Simulation summary

[MACE-MPA-0 (machine-learned potential)] MgMn4S3Se2 [R3m] (remark: not the ground state): formation energy per atom = -0.66 eV atom⁻¹
[GGA-PBEsol] NbTa4C4 [I4/m]: atomic volume = 12.0 Å³/atom
[GGA-PBEsol] ZnBi2O6 [C2/m]: average DOS within approximately ±0.2 eV of the Fermi level = 0.157 states/eV per atom
[r2SCAN meta-GGA] InAl4P4As [I-4], on the lattice of GaAl4P4As: elastic constant C33 = 141.1 GPa, elastic constant C44 = 62.83 GPa, Voigt-Reuss-Hill Poisson ratio ν_VRH = 0.297, longitudinal wave speed cL in a polycrystal = 6.976 km/s, polycrystalline shear wave velocity = 3.747 km/s, Debye temperature derived from elastic moduli = 452.3 K
[vdW-DF-C09] K2Ge2Se5 [P21/c]: effective mass of electrons = 0.36 mₑ
[HSE06 hybrid DFT] 21H-SiC [P3m1], -2% biaxial strain in the (0001) plane: calculated direct band gap = 3.690 eV, energy difference ΔE with respect to the unstrained lattice = 16.91 meV/atom, mean in-plane stress σ∥ (positive = tensile) = -13.68 GPa [lab value: unstrained SiC (3C, F-43m): smallest direct gap = 6.0 eV (298 K)]
[GGA-PBEsol] VTiMnO4 [Cm], +1.6% equibiaxial strain in (010): unit cell dimension a = 10.52 Å, b-axis lattice constant = 2.891 Å, length of lattice vector c = 5.401 Å, density = 4.966 g/cm^3, mean nearest-neighbour distance = 1.995 Å, shortest O–neighbor distance in the first coordination shell = 1.971 Å
[r2SCAN meta-GGA] NbY3O7 [Cmcm], +2.4% (001) biaxial strain, out-of-plane dimension fixed: calculated direct band gap = 3.483 eV
[SevenNet-0 (machine-learned potential)] Co4Ir2MoNb [Cmmm]: formation energy per atom = -0.18 eV atom⁻¹
[r2SCAN meta-GGA] AlB2-type VB2, -1.6% equibiaxial strain in (0001): εzz (z normal to the (0001) plane) = 0.779 %
[r2SCAN meta-GGA] Hg2Cd2MgSe5 [C2/m]: formation energy per atom = -0.56 eV atom⁻¹
[r2SCAN meta-GGA] Al6WTi [C2/m], -1% uniaxial strain parallel to [100]: average DOS within approximately ±0.2 eV of the Fermi level = 0.186 states/eV per atom, energy difference ΔE with respect to the unstrained lattice = 1.262 meV/atom, applied uniaxial stress (σ > 0 for tension) = -2.662 GPa